{"compound": "Co4Ni4PtAl", "space_group": "Cmmm", "system": "(151) surface", "method": "DFT (r2SCAN)", "workfunction [eV]": 4.98}
{"compound": "CuAg3Zn2", "space_group": "C2/m", "system": "(11-2) surface", "method": "DFT (r2SCAN)", "workfunction [eV]": 4.60}
{"compound": "Ni5ZnGe3", "space_group": "P63/mcm", "system": "(10-12) surface, ISPIN = 1", "method": "DFT (r2SCAN)", "workfunction [eV]": 4.64}
{"compound": "CsCl-type HfRh", "system": "(221) surface", "method": "DFT (r2SCAN)", "workfunction [eV]": 3.67}
{"compound": "In3Te2Se2", "space_group": "C2/m", "system": "(001) surface", "method": "r2SCAN+rVV10", "workfunction [eV]": 4.69}
{"compound": "Ta2VB4", "space_group": "Immm", "system": "(114) surface", "method": "DFT (r2SCAN)", "workfunction [eV]": 3.93}
{"compound": "Ti4WGe3", "space_group": "I4/mcm", "system": "(112) surface", "method": "DFT (r2SCAN)", "workfunction [eV]": 3.89}
{"compound": "La2Tm3Ru2", "space_group": "P-1", "system": "(111) surface", "method": "DFT (r2SCAN)", "workfunction [eV]": 2.61}
{"compound": "Ti2Ni4Pd5Al", "space_group": "P4/mmm", "system": "(113) surface, ISPIN = 1", "method": "DFT (LDA)", "workfunction [eV]": 5.20}
{"compound": "LiNbSeS", "space_group": "P63mc", "system": "(10-10) surface", "method": "r2SCAN+rVV10", "workfunction [eV]": 3.51}
{"compound": "YPd4HgCd", "space_group": "Cmmm", "system": "(110) surface", "method": "DFT (LDA)", "workfunction [eV]": 4.48}
{"compound": "LiNiSn", "space_group": "Pnma", "system": "(112) surface, no spin", "method": "DFT (r2SCAN)", "workfunction [eV]": 3.96}
{"compound": "SmTc2Si2", "space_group": "I4/mmm", "system": "(105) surface", "method": "DFT (r2SCAN)", "workfunction [eV]": 3.74}
{"compound": "PdBi2", "space_group": "Pa-3", "system": "(100) surface", "method": "r2SCAN+rVV10", "workfunction [eV]": 3.87}
{"compound": "Ir2B", "space_group": "P63/mmc", "system": "(10-11) surface", "method": "DFT (r2SCAN)", "workfunction [eV]": 5.36}
{"compound": "Au5Al6O12", "space_group": "Amm2", "system": "(100) surface", "method": "DFT (r2SCAN)", "workfunction [eV]": 5.88}
{"compound": "Ta3Re4Al", "space_group": "I4/mmm", "system": "(114) surface", "method": "DFT (PBEsol)", "workfunction [eV]": 4.87}
{"compound": "Ni3CoTe8", "space_group": "R-3", "system": "(10-11) surface", "method": "DFT (r2SCAN)", "workfunction [eV]": 4.79}
{"compound": "Ta3NbSi2", "space_group": "Cmmm", "system": "(100) surface", "method": "DFT (PBEsol)", "workfunction [eV]": 4.52}
{"compound": "Hf12N13", "space_group": "R-3", "system": "(10-11) surface", "method": "DFT (r2SCAN)", "workfunction [eV]": 2.82}
{"compound": "NiTi2S4", "space_group": "C2/m", "system": "(103) surface", "method": "DFT (r2SCAN)", "workfunction [eV]": 5.15}
{"compound": "Mg2Sn7Te10", "space_group": "P-3m1", "system": "(0001) surface", "method": "DFT (r2SCAN)", "workfunction [eV]": 6.27}
{"compound": "Zr3Ta2C2N2", "space_group": "P-3m1", "system": "(10-13) surface", "method": "DFT (r2SCAN)", "workfunction [eV]": 3.08}
{"compound": "Ba2ScIrO3", "space_group": "Cmcm", "system": "(010) surface", "method": "DFT (r2SCAN)", "workfunction [eV]": 2.54}